Simulation summary

| crystal | symmetry | case | method | result |
|---|---|---|---|---|
| Be$_2$Hf (11$\bar{2}$0) | P6/mmm, hexagonal | 9.4 Å thick film | DFT (PBEsol) | work function 4.30 eV |
| RaCd$_2$P$_2$ (11$\bar{2}$0) | P$\bar{3}$m1, trigonal | 11.0 Å thick film | N12-SX | EA 2.72 eV |